Simulation summary

With PBEsol, we obtain for wurtzite MgSe in P63mc (+3% biaxial strain in the (11-20) plane) an energy relative to the unstrained structure of 9.466 meV/atom and an average in-plane stress (tensile positive) of 2.076 GPa.
Calculations on K2NiF4-type strontium orthostannate in No. 139 (biaxial ε_∥ = -1.6%, (110) plane) with PET-OMAD-S (machine-learned potential) yield an energy relative to the unstrained structure of 5.488 meV/atom and an average in-plane stress (tensile positive) of -3.811 GPa.
With rigid-ion Morse (force field), we obtain for orthorhombic ordered Sn0.5Ge0.5O2 in No. 31 (biaxial ε_∥ = +2%, (010) plane) an energy relative to the unstrained structure of 9.860 meV/atom and an average in-plane stress (tensile positive) of 7.262 GPa.
With PET-OMAD-S (machine-learned potential), we obtain for stage-1 LiC6 ((0001)-plane biaxial strain: +3%, cell clamped out of plane) an energy relative to the unstrained structure of 46.17 meV/atom and an average in-plane stress (tensile positive) of 27.16 GPa.